crystal; case; method; remark; result
Ti-doped Ge (Fd-3m, 6.8×10²⁰ cm⁻³, 1.56 at.% substitutional Ti); periodic charge-neutral doping, pristine r2SCAN lattice constants, SOC not included, using the L-valley conduction band edge; DFT (r2SCAN); not checked against measurements; "energy of the conduction valley at Γ relative to the band edge (undoped host) -0.062 eV; change on doping in the energy of the conduction valley at Γ relative to the band edge 0.007 eV; energy of the conduction valley at 0.81 of the way from Γ to X relative to the band edge (undoped host) 0.346 eV"
GaAlAs2 (P-4m2) with a substitutional Zn concentration of 6.8×10²⁰/cm³ (6.25% of Ga lattice sites); ordered alloy, neutral dopants in a periodic supercell, undoped r2SCAN lattice parameters, without SOC; TASK on r²SCAN geometries; not checked against measurements; "energy of the conduction valley at Γ relative to the band edge (undoped host) 0.160 eV; change on doping in the energy of the conduction valley at Γ relative to the band edge 0.019 eV; energy of the conduction valley at 0.94 of the way from Γ to M relative to the band edge (undoped host) 0.352 eV; change on doping in the energy of the conduction valley at 0.94 of the way from Γ to M relative to the band edge -0.002 eV"